Formula  Symmetry  Method  Surface formation energy [J m-2]
N₂Sc₂Zr(103)  Immm  r²SCAN  1.51
Sb₁₀Te₃(0001)  R3̄m  r2SCAN+D4  0.18